{"compound": "an extra S atom in amorphous Ti35Al15N50", "system": "in one cell, at the highest saddle of the easiest endless path, with nearby atoms Ti 2.33, Ti 2.41, Ti 2.43, Ti 2.60, N 2.61, N 2.66, Ti 2.96 Å away", "method": "r²SCAN", "remark": "a learned potential made the glass; no mode is imaginary here, as the unstable one also moves the host", "vibrational frequency of S in the fixed host (lowest of three modes) [cm⁻¹]": 207, "vibrational frequency of S in the fixed host (middle of three modes) [cm⁻¹]": 331, "vibrational frequency of S in the fixed host (highest of three modes) [cm⁻¹]": 362}
{"compound": "subsurface S_i at the Si-terminated hexagonal MoSi2(10-11) surface", "system": "1.4 S atoms/nm², lowest-energy site within 2.15 Å below the surface", "method": "rev-vdW-DF2", "remark": "a host atom moved far off its site; metastable, as a structure with a displaced host atom lies over 1 eV lower", "vibrational frequency of S in the fixed host (lowest of three modes) [cm⁻¹]": 190, "vibrational frequency of S in the fixed host (middle of three modes) [cm⁻¹]": 274, "vibrational frequency of S in the fixed host (highest of three modes) [cm⁻¹]": 439}
{"compound": "transition state for diffusion of S into the Si-terminated C54-TiSi2(111) surface", "system": "axes a < b < c, 1.5 S atoms/nm², between its most stable site up to 2.15 Å deep and that 2.15 to 4.3 Å deep", "method": "rev-vdW-DF2", "remark": "the clean surface is partly reconstructed; the saddle leads to a state with a displaced host atom", "vibrational frequency of S in the fixed host (lower of two modes across the path) [cm⁻¹]": 240, "vibrational frequency of S in the fixed host (higher of two modes across the path) [cm⁻¹]": 341}